We ran HISS on near-interface Si dangling bond (back bonds: 2 Si, 1 O) in HfO$_2$ on Si(001) (0.6 Å into the Si from interface 2, the lower (001) face of Si against HfO2, total charge 0, reaction: Si• + H2O → Si-OH + H) (remark: one path at one site in one model; the released atom ends up bonded, not free; an end point may not be fully relaxed; more than one step, with one saddle converged; the path dips below its start; not checked against measurements) and found that its forward activation energy is 1.10 eV.
We ran HISS on an O vacancy adjacent to the Si(001)/SiO$_2$ interface in model 3 (5.7 Å into the amorphous SiO2 from interface 1, total charge 0, reaction: Si-Si + a free H atom → Si• + H-Si, or a bridge of H) (remark: one path at one site in one model; not checked against measurements) and found that its forward activation energy is 0.05 eV, its barrier height for the reverse reaction is 2.14 eV and its E$_{FS}$ − E$_{IS}$ is -2.09 eV.
When a two-Si-backed N dangling-bond trap near Si$_3$N$_4$ on polar-face GaN (3.3 Å into the amorphous Si3N4 from interface 1, the Ga face, (0001), of GaN against Si3N4, total charge 0, reaction: N• + H2 → N-H + H) is calculated with LC-ωPBE (remark: one path at one site in one model; not checked against measurements), the forward activation energy is 0.33 eV, the barrier height for the reverse reaction is 1.03 eV and the E$_{FS}$ − E$_{IS}$ is -0.71 eV.
When a Si dangling bond (backed by two Si and one Ge, a centre of the Pb family) near the interface of SiO$_2$/Si$_{0.5}$Ge$_{0.5}$(001) strained to Si (0.9 Å into the Si0.5Ge0.5 from interface 1, total charge 0, reaction: Si-H → bare Si + H on a nearby anion) is calculated with RPBE (remark: one path at one site in one model; the same calculation in HSE06 missed its lab check), the forward activation energy is 1.80 eV, the barrier height for the reverse reaction is 0.03 eV and the E$_{FS}$ − E$_{IS}$ is 1.77 eV.
We ran RPBE on a gallium dangling bond back-bonded to three nitrogen atoms near the interface of SiO$_2$ on polar Al$_{0.25}$Ga$_{0.75}$N faces (0.6 Å into the Al0.25Ga0.75N from interface 1, the metal face, (0001), of Al0.25Ga0.75N against SiO2, total charge 0, reaction: among the atoms of Ga• + NH3, a step that breaks N-H and forms Ga-H) (remark: one path at one site in one model; a more direct path may be much lower; not checked against measurements) and found that its forward activation energy is 1.44 eV and its barrier height for the reverse reaction is 0.08 eV.
We ran RPBE on regular Hf–O bond, near-interface, HfSiO$_4$ on Si(001) (1.4 Å into the amorphous HfSiO4 from interface 1, the upper (001) face of Si against HfSiO4, total charge 0, reaction: Hf-O + H2 → Hf-H + H-O) (remark: one path at one site in one model; not checked against measurements) and found that its forward activation energy is 2.66 eV, its barrier height for the reverse reaction is 0.23 eV and its E$_{FS}$ − E$_{IS}$ is 2.44 eV.
When an O vacancy near the interface of Al2O3 on Si(001) (0.5 Å into the amorphous Al2O3 from interface 2, the lower (001) face of Si against Al2O3, total charge +1, reaction: H in the O vacancy → the vacancy + H on a nearby anion) is calculated with HSE06 hybrid DFT (remark: one path at one site in one model; not checked against measurements), the forward activation energy is 1.50 eV.
We ran HSE06 hybrid DFT on a near-interfacial V_O center in the Al$_2$O$_3$ (amorphous)/β-Ga$_2$O$_3$($\bar{2}$01) stack (3.3 Å into the β-Ga2O3 from interface 1, total charge +2, reaction: H in the O vacancy + H on a nearby anion → the vacancy + H2) (remark: one path at one site in one model; not checked against measurements) and found that its forward activation energy is 1.68 eV, its barrier height for the reverse reaction is 0.98 eV and its E$_{FS}$ − E$_{IS}$ is 0.71 eV.
We ran RPBE on the •Ge≡Ge3 defect near the GeO$_2$/Ge(001) interface (0.9 Å into the Ge from interface 1, total charge 0, reaction: among the atoms of Ge• + NH3, a step that breaks Ge-Ge and N-H and forms Ge-H and Ge-N) (remark: one path at one site in one model; a more direct path may be much lower; may include a change elsewhere in the stack; more than one step, with one saddle converged; not checked against measurements) and found that its forward activation energy is 2.54 eV.
When a threefold-coordinated Ge with a dangling bond, bonded to two Ge and one Si, near the interface of SiO$_2$ on strain-relaxed Si$_{0.25}$Ge$_{0.75}$(001) (0.5 Å into the Si0.25Ge0.75 from interface 2, total charge 0, reaction: Ge• + HF → Ge-F + H) is calculated with r2SCAN meta-GGA (remark: one path at one site in one model; a route with other bond changes is lower; not checked against measurements), the forward activation energy is 1.85 eV and the barrier height for the reverse reaction is 0.43 eV.